Calculated properties

RuO4 adsorbed on Ru(0001) precovered with 7.9 CO per nm², 1.02 nm² cell | rev-vdW-DF2 (remark: a bond is so stretched that an adsorbate may be little more than its pieces; an adsorbed state may be short-lived; it may split as it lands; a ligand has nearly left the adsorbed molecule) | shortest bond from adsorbate Ru to surface Ru 2.48 Å | d(O_ads–Ru_surf), shortest 1.98 Å | longest Ru-O bond length in the adsorbate 2.35 Å